Computed values

[mBEEF] La2BiO2 (I4/mmm), V substituting for La, 1 in 10: D(E) averaged from about 0.4 eV below to about 0.4 eV above EF = 0.202 states/eV per atom, spin polarisation near the Fermi level = 19.01 %, total spin magnetic moment of the cell = 2.06 μB, largest local magnetic moment (spin contribution) = 1.922 μB